DFT results

Task: estimate the DFT (PBEsol) result for W transport along the symmetric Σ13 (431)[-111] tilt grain boundary in bcc Mo (remark: the same calculation in r2SCAN missed its lab check).
Answer: ΔE_sub of W relative to the most stable W state there 0.00 eV, excess energy of the W_Mo–V_Mo defect complex over the most favorable W state there 1.73 eV and interstitial or interstitialcy W defect energy, with the most stable W state there as zero 2.17 eV